Calculated properties

When Mn3Ir2Sb3 in #44 (elements: metals) is calculated with r2SCAN, the formation energy E_f of the most favorable swap defect between two different elements is 1.49 eV.

When Ca2Pd3O5 in #66 is calculated with r2SCAN, the formation energy E_f of the most favorable swap defect between two different elements is 1.69 eV.

We ran r2SCAN on WSi2P2 in #194 (elements: metals) and found that its formation energy E_f of the most favorable swap defect between two different elements is 5.34 eV.

We ran r2SCAN on Mn3Co20B6 in #225 and found that its formation energy E_f of the most favorable swap defect between two different elements is 0.04 eV.

When CaBi2O5 in Pbca is calculated with r2SCAN, the formation energy E_f of the most favorable swap defect between two different elements is 0.83 eV.

When AgHg2InS4 in Cm is calculated with r²SCAN+rVV10, the formation energy E_f of the most favorable swap defect between two different elements is -0.07 eV.

We ran r²SCAN+rVV10 on Ag2HgGeSe3S in #8 and found that its formation energy E_f of the most favorable swap defect between two different elements is 0.08 eV.

When ullmannite-type IrSbSe in #198 (elements: metals) is calculated with r²SCAN+rVV10, the formation energy E_f of the most favorable swap defect between two different elements is 5.50 eV.

When Y2Ir3Al9 in Cmcm (elements: metals) is calculated with r2SCAN, the formation energy E_f of the most favorable swap defect between two different elements is 2.12 eV.

When AuRuTe4 in #10 is calculated with r²SCAN+rVV10, the formation energy E_f of the most favorable swap defect between two different elements is 1.37 eV.

When Ni2ZrSb in #194 (elements: metals) is calculated with r2SCAN (remark: another defect is cheaper), the formation energy E_f of the most favorable swap defect between two different elements is 3.02 eV.

When Ir2Al9 in #14 (elements: metals) is calculated with r2SCAN, the formation energy E_f of the most favorable swap defect between two different elements is 2.47 eV.

We ran r2SCAN on praseodymium disilicide (PrSi2) in #141 (elements: metals) (remark: another defect is cheaper) and found that its formation energy E_f of the most favorable swap defect between two different elements is 4.82 eV.

We ran r2SCAN on La3Cu5 in #63 (elements: metals) (remark: another defect is cheaper) and found that its formation energy E_f of the most favorable swap defect between two different elements is 1.58 eV.

When CsCuHfSe3 in #63 (elements: metals) is calculated with r²SCAN+rVV10 (remark: another defect is cheaper), the formation energy E_f of the most favorable swap defect between two different elements is 2.13 eV.

We ran r2SCAN on Nb2Ge in #58 and found that its formation energy E_f of the most favorable swap defect between two different elements is 2.51 eV.

When Fe5CoGa2 in #55 is calculated with r2SCAN, the formation energy E_f of the most favorable swap defect between two different elements is 0.06 eV.

We ran r²SCAN+rVV10 on hexagonal gallium telluride (elements: metals) and found that its formation energy E_f of the most favorable swap defect between two different elements is 3.11 eV.

When Cu2AlBS4 in I-4 is calculated with HSE06, the formation energy E_f of the most favorable swap defect between two different elements is 0.49 eV.

We ran r2SCAN on manganese arsenide (MnAs) in #225 (elements: metals) and found that its formation energy E_f of the most favorable swap defect between two different elements is 3.59 eV.

When RbTaSe2 in #194 (elements: metals) is calculated with r²SCAN+rVV10, the formation energy E_f of the most favorable swap defect between two different elements is 7.78 eV.

When Tl2CdO2 in R-3m (elements: metals) is calculated with r2SCAN, the formation energy E_f of the most favorable swap defect between two different elements is 1.84 eV.

When Ti3Cu4Sn4 in I-42m (elements: metals) is calculated with r2SCAN, the formation energy E_f of the most favorable swap defect between two different elements is 1.85 eV.

We ran r2SCAN on CaIr2P2 in P3221 (elements: metals) (remark: another defect is cheaper) and found that its formation energy E_f of the most favorable swap defect between two different elements is 5.98 eV.

We ran r2SCAN on Hf3AlN in #63 and found that its formation energy E_f of the most favorable swap defect between two different elements is 3.53 eV.

We ran r2SCAN on BaAu2SnSe4 in #20 (elements: metals) and found that its formation energy E_f of the most favorable swap defect between two different elements is 1.63 eV.

We ran r²SCAN+rVV10 on Mg2Sn2AsP3 in #5 and found that its formation energy E_f of the most favorable swap defect between two different elements is 0.87 eV.

When CsCl-type iron monosilicide is calculated with r2SCAN, the formation energy E_f of the most favorable swap defect between two different elements is 3.96 eV.

We ran r2SCAN on Ca2NiCoN2 in P42/mnm and found that its formation energy E_f of the most favorable swap defect between two different elements is -0.09 eV.

When FeNi2Zn in #139 (elements: metals) is calculated with r2SCAN, the formation energy E_f of the most favorable swap defect between two different elements is 0.46 eV.

We ran r²SCAN+rVV10 on In8As7P in F-43m and found that its formation energy E_f of the most favorable swap defect between two different elements is 2.72 eV.

When GeTeSe in I212121 (elements: metals) is calculated with r²SCAN+rVV10, the formation energy E_f of the most favorable swap defect between two different elements is 2.46 eV.